Relaxed structures from a DFT study of amorphous Ta48Al12N40; melt-quenched

They can include metastable forms, forms that only their symmetry keeps from distorting, and reference structures, such as a clean host or a free molecule. Many lattices were held, and may come from another functional. Learned potentials proposed many of the starting structures, and made any amorphous part.

A cell of the glass (17 Al, 56 N and 67 Ta atoms), relaxed in PBEsol with its volume free:
140
Lattice="12.2066 0 0 0 12.2066 0 0 0 12.2066" pbc="T T T"
N 3.961 6.938 0.03
Al 5.156 12.205 0.212
N 2.423 2.969 0.265
Ta 9.82 2.955 0.387
N 7.708 3.269 0.435
Ta 0.563 2.029 0.587
Ta 2.014 6.587 0.648
Ta 10.461 9.036 0.636
Ta 1.085 9.47 0.638
Al 3.831 4.339 0.655
Al 7.759 1.228 0.913
Ta 10.231 0.045 1.359
Al 7.73 7.937 1.362
N 11.668 10.637 1.391
N 5.945 1.364 1.556
Ta 3.434 1.695 1.596
Ta 7.692 4.965 1.582
Ta 11.873 5.06 1.592
N 5.89 10.826 1.659
N 11.32 3.096 1.876
N 6.359 6.439 1.947
Ta 3.74 10.266 1.869
N 3.365 5.584 2.017
N 9.157 1.796 2.128
Ta 4.559 7.254 2.108
N 1.569 1.586 2.381
Ta 7.903 10.504 2.388
Ta 0.963 11.752 2.44
N 10.839 8.413 2.588
N 1.754 9.637 2.583
Ta 9.766 6.746 2.713
Ta 0.51 7.891 3.05
N 11.284 0.248 3.224
Ta 9.619 3.563 3.203
Ta 5.575 12.105 3.24
Ta 6.109 2.587 3.358
Ta 1.871 5.407 3.369
Ta 0.367 2.777 3.477
Ta 10.85 10.249 3.471
N 4.262 1.61 3.645
N 7.24 4.291 3.585
Ta 9.313 0.649 3.894
N 4.184 10.709 3.886
Al 5.294 9.163 4.025
N 2.263 3.62 4.146
Al 6.728 6.158 4.058
N 7.211 1.173 4.151
N 8.509 6.851 4.285
N 8.99 10.671 4.277
N 1.718 11.727 4.369
Ta 11.352 5.309 4.522
Ta 2.39 9.717 4.535
Ta 7.974 8.756 4.643
N 0.277 9.068 4.837
Al 3.472 7.089 4.992
Al 3.71 2.842 5.073
N 9.455 4.471 5.143
Ta 12.137 0.234 5.194
Ta 3.519 0.021 5.319
Ta 7.283 11.468 5.309
N 0.207 2.2 5.496
N 5.591 3.192 5.627
Al 7.597 3.921 5.56
N 5.485 0.091 5.698
Ta 0.858 7.148 5.744
Ta 10.401 2.72 5.788
Ta 1.207 3.891 5.924
N 6.457 9.605 5.875
N 10.187 0.621 5.96
Al 8.941 6.135 6.051
N 11.023 6.434 6.165
N 9.234 8.669 6.178
Ta 9.954 10.68 6.227
N 6.964 5.637 6.269
Ta 5.689 7.681 6.332
N 3.047 1.623 6.396
Al 6.57 1.629 6.49
Al 5.08 4.883 6.533
N 3.279 10.649 6.541
N 8.361 2.556 6.728
N 3.222 4.145 6.804
Ta 0.295 9.855 6.794
N 0.794 11.867 6.951
Ta 5.33 10.789 7.272
Al 2.625 5.889 7.421
Ta 10.558 7.943 7.429
Ta 3.062 8.795 7.391
Ta 8.681 0.387 7.7
Ta 11.58 5.012 7.716
Ta 7.806 9.065 7.678
Ta 4.308 2.492 7.914
Ta 2.422 0.289 8.065
N 4.611 0.297 8.338
Ta 9.363 3.325 8.436
Al 0.8 7.67 8.384
Ta 11.677 0.043 8.491
Ta 6.615 6.131 8.469
Ta 1.863 3.305 8.586
N 10.225 1.429 8.716
N 0.832 1.593 8.685
N 8.025 4.711 8.742
N 9.342 8.315 9.015
N 11.492 6.578 9.056
N 2.465 5.188 9.342
Ta 9.438 6.205 9.312
Ta 6.295 1.042 9.384
Ta 5.435 8.611 9.364
N 3.386 9.227 9.547
Ta 10.218 10.157 9.534
Al 7.251 10.804 9.64
N 4.989 6.586 9.765
N 5.037 2.579 9.904
Ta 4.428 4.56 9.907
Ta 1.443 10.057 9.948
Ta 2.935 7.117 9.953
Ta 4.408 11.133 9.976
N 2.478 12.024 10.049
Ta 11.664 2.388 10.061
N 7.62 6.434 10.426
Ta 9.163 0.913 10.534
N 9.552 3.137 10.542
Ta 8.116 8.394 10.634
Ta 3.189 1.787 10.763
Ta 7.835 4.398 10.849
Ta 11.989 7.377 10.924
N 11.744 9.51 11.046
Ta 1.61 4.316 11.142
N 7.182 1.187 11.235
N 1.739 8.106 11.381
Ta 11.765 11.594 11.485
N 5.524 4.664 11.741
N 10.965 1.333 11.839
Ta 5.942 6.723 11.777
Ta 3.676 8.913 11.801
Ta 5.816 2.665 11.87
Al 8.677 10.788 11.898
N 0.291 5.726 11.965
Ta 2.434 11.744 12.113
Al 9.654 6.203 12.172
Ta 6.148 9.697 12.202

A cell of the glass (17 Al, 56 N and 67 Ta atoms), relaxed in PBEsol with its volume free:
140
Lattice="12.3483 0 0 0 12.3483 0 0 0 12.3483" pbc="T T T"
Ta 3.822 1.105 0.106
N 6.301 10.344 0.081
Ta 11.369 6.172 0.166
Ta 3.76 6.28 0.216
N 7.27 6.731 0.333
Ta 6.241 2.689 0.379
N 2.142 7.557 0.406
Ta 11.461 1.084 0.543
N 4.123 3.162 0.458
Ta 0.666 8.931 0.621
Ta 8.904 3.91 0.73
Ta 2.088 3.785 0.817
N 9.702 7.323 0.77
Ta 6.127 8.433 0.883
Ta 8.705 1.082 1.26
Ta 8.061 10.543 1.268
N 2.874 12.167 1.377
N 10.236 2.47 1.494
Ta 6.221 5.289 1.45
Ta 4.63 10.955 1.602
N 9.93 9.847 1.673
Ta 1.261 6.323 1.888
N 4.839 7.029 1.896
Ta 3.334 8.593 1.865
N 12.345 0.02 2.025
Ta 11.734 3.842 2.059
Ta 1.564 1.457 2.202
Ta 6.235 0.729 2.299
N 11.531 5.92 2.318
Ta 8.259 7.072 2.335
Ta 10.999 8.056 2.306
N 8.218 4.927 2.439
Ta 1.592 10.935 2.369
Ta 4.231 2.993 2.513
N 7.4 8.92 2.641
N 12.298 9.653 2.551
Ta 10.895 11.199 2.842
N 8.093 12.008 2.763
Ta 3.73 5.646 3.058
Ta 7.118 3.136 3.185
N 0.274 2.423 3.432
N 5.561 4.438 3.446
Ta 5.693 7.879 3.64
Ta 6.735 10.569 3.646
Al 9.564 4.332 3.674
Al 4.124 0.379 3.849
N 2.901 1.935 3.764
N 9.736 7.671 3.833
Ta 1.612 3.852 3.999
N 1.727 5.936 4.026
N 10.44 0.479 4.153
Al 10.986 2.264 4.236
Ta 11.938 6.241 4.341
Ta 3.586 9.862 4.289
N 1.73 11.022 4.399
Ta 8.386 0.648 4.535
N 8.726 2.752 4.512
N 7.204 6.722 4.461
Ta 0.607 9.232 4.542
N 4.466 6.552 4.798
N 5.482 9.538 4.95
N 11.089 10.381 4.965
N 10.111 5.383 5.068
Al 5.901 5.467 5.108
Al 2.78 6.9 5.362
Al 9.098 10.114 5.396
Ta 8.897 6.955 5.464
N 2.421 8.698 5.48
Al 3.35 2.285 5.595
N 12.141 7.73 5.727
N 3.884 0.441 5.775
Ta 11.053 12.16 6.038
N 11.061 2.766 6.112
N 1.925 3.35 6.142
Ta 2.213 11.803 6.16
N 4.923 2.878 6.299
Al 6.393 10.619 6.301
N 0.612 0.621 6.429
Al 9.153 2.541 6.404
N 9.546 8.517 6.606
Ta 5.759 1.061 6.695
Ta 10.788 4.776 6.889
N 6.036 5.402 6.944
Ta 11.445 9.357 6.955
Ta 0.335 2.49 7.229
N 2.38 6.524 7.159
Ta 8.634 12.145 7.337
Ta 0.323 6.779 7.399
Al 2.137 4.648 7.507
N 8.978 5.805 7.478
Ta 2.184 9.059 7.476
Ta 5.254 3.905 7.942
Ta 8.073 9.226 7.93
N 0.3 4.634 7.978
N 2.411 10.995 7.997
N 10.634 0.197 8.111
Al 5.12 9.07 8.175
N 4.81 0.473 8.307
Ta 7.158 6.253 8.315
Al 7.557 2.301 8.381
Ta 0.483 11.965 8.486
Ta 9.867 7.403 8.628
Ta 3.769 6.743 8.735
N 3.522 4.552 8.755
Ta 6.307 11.485 8.94
N 0.382 1.7 9.057
Ta 9.239 4.343 9.093
N 8.262 10.964 9.124
Ta 10.326 10.711 9.209
N 9.147 2.252 9.413
Ta 3.402 12.038 9.526
Ta 11.556 5.569 9.624
N 7.779 7.867 9.658
Ta 12.255 8.573 9.776
Ta 10.842 1.359 9.864
Ta 5.486 1.719 9.926
N 4.564 8.243 9.874
N 1.482 11.882 10.296
N 3.424 1.665 10.363
Ta 6.708 4.4 10.502
N 10.767 7.354 10.631
Ta 3.768 3.721 10.82
Ta 6.066 7.143 10.838
Ta 2.666 8.216 10.793
Ta 7.791 9.68 10.766
Ta 1.336 1.551 10.984
Al 8.19 1.924 11.012
N 1.136 9.56 11.04
Ta 4.849 9.96 10.979
N 1.567 3.647 11.07
N 8.695 4.416 11.137
Al 12.15 11.187 11.121
Al 1.487 5.61 11.156
Ta 8.85 6.542 11.233
Al 11.913 3.635 11.55
N 5.205 5.269 11.571
Al 9.516 11.859 11.577
Ta 2.39 10.986 11.945
Ta 6.49 12.333 11.862
Ta 10.22 9.068 12.008

A cell of the glass (17 Al, 56 N and 67 Ta atoms), relaxed in PBEsol with its volume free:
140
Lattice="12.1926 0 0 0 12.1926 0 0 0 12.1926" pbc="T T T"
N 8.778 0.213 0.242
Ta 1.546 0.793 0.155
Ta 6.866 11.455 0.333
N 9.562 8.379 0.404
Ta 10.489 1.506 0.548
Ta 4.565 1.773 0.686
Ta 7.597 2.05 0.664
Ta 1.14 6.915 0.7
Ta 6.344 6.872 0.919
Ta 8.396 4.904 1.025
Ta 11.373 4.999 0.976
Ta 2.043 3.652 1.316
N 1.437 11.291 1.406
N 5.064 11.891 1.417
N 3.5 9.987 1.519
N 2.672 1.662 1.671
Ta 11.114 8.337 1.83
Ta 3.784 6.198 1.931
N 10.014 10.309 2.01
Ta 8.365 8.773 2.149
Ta 11.712 11.628 2.06
N 4.994 7.811 2.221
N 7.661 3.486 2.257
Al 5.797 3.603 2.298
N 7.731 6.645 2.3
N 2.329 7.55 2.348
Ta 5.334 9.799 2.339
N 7.296 10.616 2.262
N 11.983 6.509 2.405
Ta 1.649 9.482 2.447
Ta 8.862 12.085 2.412
N 0.383 3.826 2.466
N 9.901 4.92 2.475
Ta 3.191 11.871 2.494
N 3.588 4.26 2.635
N 10.921 1.275 2.713
Al 6.051 0.68 2.783
Ta 9.516 2.853 2.896
Ta 3.458 2.292 3.537
N 9.756 7.923 3.512
Ta 11.499 4.935 3.844
Ta 6.171 7.315 3.831
Ta 0.395 2.282 3.94
Ta 8.613 5.754 3.931
N 2.601 10.455 3.916
N 1.942 0.794 3.954
Ta 1.136 6.952 3.981
Ta 10.552 9.959 3.975
N 0.361 8.942 4.203
N 5.329 2.997 4.262
Ta 4.54 4.944 4.405
N 5.67 9.313 4.39
Ta 7.298 10.732 4.373
N 6.645 5.372 4.624
Ta 10.543 0.428 4.743
Al 8.039 1.171 4.726
N 2.685 5.907 4.783
N 2.281 3.1 4.931
Ta 4.261 10.744 5.029
Ta 1.005 11.013 5.057
Ta 8.679 8.267 5.31
Ta 5.385 1.123 5.45
N 11.85 3.6 5.443
Ta 9.714 3.374 5.483
Ta 6.901 3.511 5.611
N 0.167 0.665 5.714
N 0.075 6.341 5.823
Ta 1.44 4.573 5.964
N 3.774 8.859 5.969
Ta 2.152 1.308 6.053
Ta 11.885 8.523 6.113
Al 10.359 5.921 6.281
Ta 3.642 6.91 6.276
N 7.729 9.826 6.281
Al 9.488 10.73 6.439
N 2.726 11.382 6.433
N 7.228 1.413 6.516
Ta 6.686 6.243 6.524
Ta 5.858 8.883 6.523
N 10.076 7.741 6.572
Al 11.667 2.237 6.721
N 0.492 10.203 6.986
Ta 6.895 11.584 7.096
Ta 9.133 1.319 7.37
Ta 2.48 9.492 7.376
N 6.929 4.33 7.505
Al 3.888 2.771 7.555
Ta 11.686 11.967 7.633
N 5.201 6.975 7.709
Ta 1.05 6.817 7.795
Ta 4.111 12.12 7.795
Ta 8.9 4.279 8.069
N 0.837 4.653 8.093
N 10.341 5.738 8.245
N 5.544 10.518 8.177
Ta 6.471 2.318 8.258
Al 10.168 7.65 8.432
Ta 1.104 2.591 8.622
Al 2.708 4.765 8.659
Ta 5.402 4.953 8.786
Al 3.655 7.164 8.848
Al 7.601 8.046 8.779
N 10.097 0.225 8.885
Ta 0.002 9.453 8.929
N 4.522 1.534 8.988
N 8.63 2.518 9.077
Ta 9.605 10.385 9.274
N 0.001 7.283 9.535
Ta 11.593 5.177 9.678
Ta 4.321 9.725 9.657
Al 6.905 10.598 9.742
Al 1.907 11.623 9.668
N 11.555 3.01 9.847
N 5.965 3.342 10.011
N 6.279 8.712 10.055
Ta 11.553 0.881 10.23
Ta 8.603 0.733 10.337
N 1.478 1.297 10.272
Ta 3.256 2.453 10.412
Ta 1.862 8.017 10.416
Ta 5.83 1.197 10.634
Al 8.09 5.9 10.61
Al 5.5 7.037 10.589
N 11.111 9.667 10.695
Ta 9.649 3.42 10.823
N 5.498 11.242 10.858
N 2.756 9.641 11.123
Ta 10.968 7.574 11.242
Ta 2.964 5.416 11.315
Al 0.316 3.107 11.531
N 10.111 5.499 11.464
Al 7.766 8.623 11.551
Ta 5.707 4.273 11.685
Ta 0.687 10.092 11.866
N 0.975 4.903 11.951
Ta 3.777 11.137 11.998
N 11.658 11.959 12.047
N 3.742 3.612 12.069
Ta 9.912 10.563 12.115
N 4.649 6.194 12.174
